Calculated properties

Within HSE06 on r²SCAN geometries, a Zn atom (neighbours O at 1.94, 2.00, 2.01 and 2.16 Å; H at 1.69 Å; nearest metal Zn at 2.90 Å; 1.69 Å from the defect) at interstitial H (charge 0; as H on metal; nearest metals Zn at 1.7 Å, Ga at 2.1 Å, Zn at 2.8 Å, Ga at 3.2 Å and In at 3.4 Å) in amorphous InGaZnO4 generated with a cooling rate of 3 K/ps (remark: a learned potential made the glass; this form is never the stable one in HSE06) is found to have a net s spin on the atom (in its PAW sphere) of 0.000 electrons, a net p spin on the atom (in its PAW sphere) of 0.018 electrons and a net d spin on the atom (in its PAW sphere) of 0.071 electrons. Within LAK on r²SCAN geometries, a Ga atom (neighbours O at 1.86, 1.89 and 1.89 Å; nearest metal Ga at 2.86 Å; 1.94 Å from the defect) with the most spin in its sphere at an O vacancy holding one H (charge 0; as H on metal; the missing O was bonded to 3 Ga; nearest metals Ga at 1.9 Å, Ga at 1.9 Å, Ga at 2.0 Å, Ga at 3.1 Å and Ga at 3.6 Å) in amorphous In-Ga oxide (In:Ga = 1:5) (remark: a learned potential made the glass; this form is never the stable one in HSE06) is found to have a net s spin on the atom (in its PAW sphere) of 0.204 electrons, a net p spin on the atom (in its PAW sphere) of 0.151 electrons and a net d spin on the atom (in its PAW sphere) of -0.007 electrons. Within HSE06 on r²SCAN geometries, an O atom (neighbours Ga at 1.86 Å (which has 4 O), Ga at 1.87 Å (3 O), Zn at 2.10 Å (5 O); 3.18 Å from the defect) at an O vacancy (charge +1; the missing O was bonded to 2 Ga and 1 Zn; nearest metals Ga at 1.7 Å, Zn at 2.6 Å, Zn at 3.1 Å, Ga at 3.2 Å and Zn at 3.5 Å) in amorphous In-Ga-Zn oxide (In:Ga:Zn = 1:3:6) (remark: a learned potential made the glass; this form is never the stable one in HSE06) is found to have a net s spin on the atom (in its PAW sphere) of 0.008 electrons and a net p spin on the atom (in its PAW sphere) of 0.042 electrons. Within LAK on r²SCAN geometries, a Ga atom (neighbours O at 1.78, 1.84, 1.90 and 1.91 Å; nearest metal Ga at 2.92 Å; 4.43 Å from the defect) at an O vacancy (charge +1; the missing O was bonded to 3 Ga; nearest metals Ga at 1.5 Å, Ga at 1.9 Å, Ga at 2.2 Å, Ga at 3.2 Å and Ga at 3.6 Å) in Ga-Zn-O in the amorphous phase (Ga:Zn at. ratio 5:1) (remark: a learned potential made the glass; this form is never the stable one in HSE06) is found to have a net s spin on the atom (in its PAW sphere) of 0.001 electrons, a net p spin on the atom (in its PAW sphere) of 0.002 electrons and a net d spin on the atom (in its PAW sphere) of 0.001 electrons. An O atom (neighbours Ga at 1.80 Å (which has 4 O), Ga at 1.81 Å (3 O); 3.43 Å from the defect) at an O vacancy holding one H (charge 0; as H on metal; the missing O was bonded to 1 Ga and 3 Zn; nearest metals Zn at 1.7 Å, Zn at 2.0 Å, Ga at 2.2 Å, Zn at 2.7 Å and Ga at 3.3 Å) in amorphous Ga-Zn oxide (Ga:Zn = 1:1) was studied in HSE06 on r²SCAN geometries (remark: a learned potential made the glass; this form is never the stable one in HSE06), where its net s spin on the atom (in its PAW sphere) equals 0.004 electrons and its net p spin on the atom (in its PAW sphere) equals 0.095 electrons. An H atom (neighbours Ga at 1.61 Å (which has 3 O), Ga at 2.00 Å (5 O); nearest O at 2.53 and 2.54 Å) at an O vacancy holding one H (charge 0; as H on metal; the missing O was bonded to 3 Ga; nearest metals Ga at 1.8 Å, In at 2.0 Å, Ga at 2.7 Å, Ga at 3.3 Å and Ga at 3.4 Å) in In-Ga-O in the amorphous phase (In:Ga at. ratio 1:1) was studied in DFT (r2SCAN) (remark: a learned potential made the glass; this form is never the stable one in HSE06), where its net s spin on the atom (in its PAW sphere) equals 0.010 electrons. An O atom (neighbours In at 2.10 Å (which has 5 O), In at 2.12 Å (5 O), In at 2.15 Å (6 O); 2.96 Å from the defect) at an O vacancy (charge +1; the missing O was bonded to 3 In; nearest metals In at 1.9 Å, In at 2.0 Å, In at 2.1 Å, In at 3.5 Å and In at 3.8 Å) in amorphous In-Zn oxide (In:Zn = 5:1) was studied in LAK on r²SCAN geometries (remark: a learned potential made the glass; it may ionize in a larger cell; this form is never the stable one in HSE06), where its net s spin on the atom (in its PAW sphere) equals 0.004 electrons and its net p spin on the atom (in its PAW sphere) equals 0.047 electrons.